First-principles data

Within HISS, the (110) surface of Ir3Rh5 (space group P4/mmm) (3.8 Å film) is found to have a work function φ of 5.38 eV.
Within r2SCAN+rVV10+SOC, a (101)-oriented La₅YAg₄ surface (space group #123) (11.0 Å film) is found to have a work function φ of 3.42 eV.
Within PBEsol, a (112̄0)-oriented Mg₇Pd₂Ag surface (space group #156) (9.2 Å film) is found to have a work function φ of 3.59 eV.
a (110)-oriented SrYO surface (space group #12) (7.8 Å film) was studied in HISS, where its work function φ equals 2.54 eV.
a (101̄0)-oriented MgSc₂B₆ surface (space group #191) (18.6 Å film) was studied in PBEsol, where its work function φ equals 3.81 eV.
Within r²SCAN, a (110)-oriented Mo₂IrCo surface (space group #123) (5.7 Å film) is found to have a work function φ of 4.51 eV.
a (100)-oriented RhAl₈ surface (space group #139) (8.4 Å film) was studied in r2SCAN+SOC, where its work function φ equals 4.00 eV.
Within PBEsol, the (001) surface of Mg3MoN3 (space group Cmcm) (11.1 Å film) is found to have a work function φ of 3.44 eV.
a (100)-oriented ZrCoSi₃ surface (space group #65) (3.8 Å film) was studied in r²SCAN, where its work function φ equals 4.43 eV.
Within PBEsol, the (100) surface of AgPS (space group Pnma) (5.9 Å film) is found to have a work function φ of 4.73 eV.
Within HSE06, a (110)-oriented B1 InAs surface (4.0 Å film) is found to have a work function φ of 4.61 eV. Experimentally, InAs (F-43m) has a work function of 4.9 eV (single crystal, (110) face, cleaved facet).
a (112̄0)-oriented LaCo₂ surface (space group #191) (7.8 Å film) was studied in AM05, where its work function φ equals 2.81 eV.
Within PBEsol, a (010)-oriented La₂YRhPd₂Sn₃ surface (space group #38) (6.5 Å film) is found to have a work function φ of 2.62 eV.
a (100)-oriented HfCoSi surface (space group #129) (5.5 Å film) was studied in PBEsol, where its work function φ equals 4.22 eV.
a (112̄0)-oriented RuCoNi₂ surface (space group #187) (3.8 Å film) was studied in HSE06 (remark: doubtful: the run may have ended in a false, metastable or unconverged electronic or spin state), where its work function φ equals 4.23 eV.
Within r²SCAN, a (100)-oriented Zr₂Co₂Al surface (space group #71) (4.0 Å film) is found to have a work function φ of 4.11 eV.
Within r²SCAN, a (112̄0)-oriented NaRhSe₂ surface (space group #166) (5.7 Å film) is found to have a work function φ of 4.29 eV.
a (112̄0)-oriented PtPd surface (space group #187) (9.5 Å film) was studied in r²SCAN, where its work function φ equals 5.09 eV.
a (110)-oriented LaScPd₂ surface (space group #123) (9.5 Å film) was studied in LDA, where its work function φ equals 3.17 eV.
a (010)-oriented LaCo₂Zn₅ surface (space group #71) (3.6 Å film) was studied in r²SCAN, where its work function φ equals 3.94 eV.
a (110)-oriented Y₄RuCu₃ surface (space group #123) (9.6 Å film) was studied in r2SCAN+SOC, where its work function φ equals 3.38 eV.
Within PBEsol, the (010) surface of Y6AsSe5 (space group C2/m) (12.1 Å film) is found to have a work function φ of 2.83 eV.
A (001)-oriented film of Mg₂Zr₂Zn (about 10 Å thick (on the ordered crystal's own axes)) was studied in r²SCAN, where its work function φ equals 2.91 eV.
Within WC, a (100)-oriented film of CaScSe₂ (about 8 Å thick ({110} on the underlying cubic axes), with Ba for the outermost Ca) is found to have a work function φ of 2.06 eV.
The (010) surface of ScPtGa (space group Pnma) (4.3 Å film) was studied in r2SCAN+SOC, where its work function φ equals 4.26 eV.
Within BEEF-vdW, the (010) surface of Nb11Mo (space group Cmmm) (13.8 Å film) is found to have a work function φ of 4.68 eV.
Within PBEsol, a (100)-oriented V₃B₂ surface (space group #127) (5.7 Å film) is found to have a work function φ of 4.16 eV.
Within optB88-vdW, a (100)-oriented Sc₂ZrAl₅ surface (space group #139) (10.2 Å film) is found to have a work function φ of 3.91 eV.
A (112̄0)-oriented surface of kotulskite (PdTe) (10.4 Å film) was studied in r²SCAN, where its work function φ equals 4.72 eV.
a (110)-oriented Fe₂Co surface (space group #139) (9.9 Å film) was studied in r²SCAN, where its work function φ equals 4.88 eV.
a (101̄1)-oriented Ag₄In surface (space group #166) (5.1 Å film) was studied in LDA, where its work function φ equals 4.53 eV.
Within PBEsol, a (010) film of Sc7Rh2Se2 (about 14 Å thick (on the ordered crystal's own axes), with Co for the outermost Rh) is found to have a work function φ of 3.84 eV.